DFT results

Calculations on Mg on Si's site next to Mg on Si's site in 4H-SiC in P63mc (4H polytype, charge 0, spin 2, on the hexagonal site of Si and the quasi-cubic site of Si, about C1 symmetry) with DD-PBE0 on HSE06 geometries (remark: such values missed their lab check; a state with opposed spins is lower; the ground state is unsure; not corrected for spin contamination; values under 150 MHz may be the supercell's) yield a zero-field splitting D (spin-spin part only) of 483 MHz and a size of the zero-field splitting E (spin-spin part only) of 21 MHz.